[transition-state theory on HSE06-D3(BJ)//r2SCAN+rVV10] alpha-cristobalite SiO2 (101) surface, single silanol coverage 4.9 /nm², reaction O-Fe(C5H5)* + NH3 → O-Fe(NH2)* + CpH (co-reactant's ligand exchange; following O-H* + FeCp2 → O-Fe(C5H5)* + CpH; the grafted Fe is bonded to one O and one OH of the surface), in-plane supercell area 1.63 nm² (remark: r2SCAN+rVV10 missed its lab check on barriers; a lower path may exist; the products lie above the transition state): log10 of the rate in s⁻¹ per unoccupied site for gas-phase reactant at 1 Torr crossing the barrier at 200 °C = -3.6, log10 of the rate in s⁻¹ per unoccupied site for gas-phase reactant at 1 Torr crossing the barrier at 300 °C = -2.6, log10 of the rate in s⁻¹ per unoccupied site for gas-phase reactant at 1 Torr crossing the barrier at 400 °C = -1.9, base-10 logarithm of the rate constant (s⁻¹) at 100 °C, with the adsorbed state as the initial state = -6.7, base-10 logarithm of the rate constant (s⁻¹) at 200 °C, with the adsorbed state as the initial state = -2.7, base-10 logarithm of the rate constant (s⁻¹) at 300 °C, with the adsorbed state as the initial state = -0.1